Calculated properties

GGA-PBEsol gives A15 CoV<sub>3</sub> an atomic volume of 12.2 Å^3/atom.

MACE-MPA-0 (machine-learned potential) predicts that ZrTa7C8 (I4/mmm) (+1.2% biaxial strain in the (001) plane) has an atomic volume of 11.6 Å^3/atom.